{"compound": "a-InGaZnO (In:Ga:Zn = 10:1:1)", "system": "In atom (bonded to 5 O; 3.81 Å from the defect) at an O vacancy holding one H (charge -1; as H on metal; the missing O was bonded to 2 In and 1 Ga; nearest metals In at 1.6 Å, In at 2.1 Å, Ga at 2.4 Å, Zn at 3.6 Å and In at 3.9 Å)", "method": "r2SCAN", "remark": "such values missed their lab check, which had only other elements; a learned potential made the glass; it may ionize in a larger cell; metals trap two of the electrons, and in HSE06 such forms are almost never as stable as charge +1", "C_Q(¹¹⁵In) [MHz]": 236, "ηQ": 0.60}
{"compound": "a-InGaZnO (In:Ga:Zn = 3:1:1)", "system": "In atom (bonded to 6 O; 3.98 Å from the defect) at an O vacancy holding two H (charge +2; as one H on metal and a hydroxyl; the missing O was bonded to 2 In and 1 Ga; nearest metals Ga at 1.7 Å, In at 2.3 Å, In at 2.9 Å, In at 3.3 Å and Zn at 3.4 Å)", "method": "HSE06 on r2SCAN geometries", "remark": "such values missed their lab check, which had only other elements; a learned potential made the glass; includes a lasting rearrangement of the glass", "C_Q(¹¹⁵In) [MHz]": 185}
{"compound": "In-Zn-O in the amorphous phase (In:Zn at. ratio 5:1)", "system": "In atom (bonded to 6 O; 3.83 Å from the defect) at an O vacancy holding two H (charge 0; as two H on metals; the missing O was bonded to 3 In; nearest metals In at 2.0 Å, In at 2.1 Å, In at 2.2 Å, In at 3.3 Å and Zn at 3.3 Å)", "method": "LAK on r2SCAN geometries", "remark": "such values missed their lab check, which had only other elements; a learned potential made the glass", "C_Q(¹¹⁵In) [MHz]": -316}
{"compound": "a-InGaZnO (In:Ga:Zn = 1:2:1)", "system": "In atom (bonded to 6 O; to 5 O without the defect; 3.60 Å from the defect) at an O vacancy holding one H (charge +1; as H on metal; the missing O was bonded to 1 In and 2 Ga; nearest metals Ga at 1.9 Å, In at 2.1 Å, Ga at 2.4 Å, Zn at 2.8 Å and In at 3.6 Å)", "method": "LAK on r2SCAN geometries", "remark": "such values missed their lab check, which had only other elements; a learned potential made the glass", "C_Q(¹¹⁵In) [MHz]": 342}
{"compound": "amorphous In-Ga-Zn oxide (In:Ga:Zn = 2:1:3)", "system": "In atom (neighbours O at 2.08, 2.25, 2.26, 2.27 and 2.29 Å; H at 1.97 Å; nearest metal Zn at 2.91 Å; 1.97 Å from the defect) at an O vacancy holding one H (charge -1; as H on metal; the missing O was bonded to 3 In and 1 Zn; nearest metals In at 2.0 Å, In at 2.1 Å, Zn at 2.4 Å, Zn at 3.2 Å and Zn at 3.2 Å)", "method": "HSE06 on r2SCAN geometries", "remark": "such values missed their lab check, which had only other elements; a learned potential made the glass; it may ionize in a larger cell; metals trap two of the electrons, and in HSE06 such forms are almost never as stable as charge +1; includes a lasting rearrangement of the glass", "C_Q(¹¹⁵In) [MHz]": -162, "ηQ": 0.26}
{"compound": "In-Zn-O in the amorphous phase (In:Zn at. ratio 1:1)", "system": "In atom (bonded to 5 O; 3.66 Å from the defect) at interstitial H (charge -1; as H on metal; nearest metals Zn at 1.7 Å, In at 1.9 Å, Zn at 2.9 Å, Zn at 3.3 Å and Zn at 3.4 Å)", "method": "r2SCAN", "remark": "such values missed their lab check, which had only other elements; a learned potential made the glass; usually not the lowest form at this charge; includes a lasting rearrangement of the glass", "C_Q(¹¹⁵In) [MHz]": -203, "ηQ": 0.80}
{"compound": "In-Ga-O in the amorphous phase (In:Ga at. ratio 1:1)", "system": "In atom (bonded to 5 O; 2.51 Å from the defect) at interstitial H (charge +1; as a hydroxyl; nearest metals In at 2.5 Å, Ga at 2.5 Å, Ga at 2.7 Å, Ga at 3.1 Å and Ga at 3.1 Å)", "method": "r2SCAN", "remark": "such values missed their lab check, which had only other elements; a learned potential made the glass; includes a lasting rearrangement of the glass", "C_Q(¹¹⁵In) [MHz]": 91, "ηQ": 0.32}
{"compound": "amorphous In-Ga oxide (In:Ga = 2:1)", "system": "In atom (bonded to 5 O at 2.08 to 2.26 Å), defect-free, quenched sample 6", "method": "HSE06 on r2SCAN geometries", "remark": "such values missed their lab check, which had only other elements; a learned potential made the glass; the sign means little, as η is near 1", "C_Q(¹¹⁵In) [MHz]": -187}
{"compound": "In-Ga-O in the amorphous phase (In:Ga at. ratio 1:5)", "system": "In atom (with a share of the trapped electrons; neighbours O at 2.16, 2.16, 2.22 and 2.35 Å; nearest metal Ga at 2.66 Å; 5.17 Å from the defect) at interstitial H (charge -1; as a hydroxyl; nearest metals Ga at 2.5 Å, In at 2.7 Å, Ga at 2.7 Å, Ga at 2.9 Å and Ga at 2.9 Å)", "method": "r2SCAN", "remark": "such values missed their lab check, which had only other elements; a learned potential made the glass; metals trap two of the electrons, and in HSE06 such forms are almost never as stable as charge +1; the sign means little, as η is near 1", "C_Q(¹¹⁵In) [MHz]": 316, "ηQ": 0.86}
{"compound": "In-Ga-O in the amorphous phase (In:Ga at. ratio 3:1)", "system": "In atom (bonded to 6 O; 3.93 Å from the defect) at an O vacancy holding one H (charge -1; as H on metal; the missing O was bonded to 4 In; nearest metals In at 1.7 Å, In at 2.3 Å, In at 2.4 Å, In at 2.7 Å and In at 3.2 Å)", "method": "LAK on r2SCAN geometries", "remark": "such values missed their lab check, which had only other elements; a learned potential made the glass; it may ionize in a larger cell; metals trap two of the electrons, and in HSE06 such forms are almost never as stable as charge +1", "C_Q(¹¹⁵In) [MHz]": -134}
{"compound": "In-Zn-O in the amorphous phase (In:Zn at. ratio 2:1)", "system": "In atom (with a share of the trapped electrons; neighbours O at 2.05, 2.08 and 2.14 Å; nearest metal In at 2.78 Å; 5.04 Å from the defect) at interstitial H (charge -1; as a hydroxyl; nearest metals Zn at 2.4 Å, In at 2.5 Å, Zn at 2.8 Å, Zn at 2.8 Å and Zn at 2.9 Å)", "method": "HSE06 on r2SCAN geometries", "remark": "such values missed their lab check, which had only other elements; a learned potential made the glass; it may ionize in a larger cell; metals trap two of the electrons, and in HSE06 such forms are almost never as stable as charge +1; includes a lasting rearrangement of the glass", "C_Q(¹¹⁵In) [MHz]": -214, "ηQ": 0.85}
{"compound": "amorphous In2O3", "system": "In atom (bonded to 6 O at 2.07 to 2.37 Å), defect-free, quenched sample 6", "method": "HSE06 on r2SCAN geometries", "remark": "such values missed their lab check, which had only other elements; a learned potential made the glass", "C_Q(¹¹⁵In) [MHz]": -129}